PbZrO3 (space group Pbam), interstitial Pt by DD-RSH-CAM (remark: this charge state isn't settled) → shortest Pt–Pb separation, defect charge -4 2.56 angstrom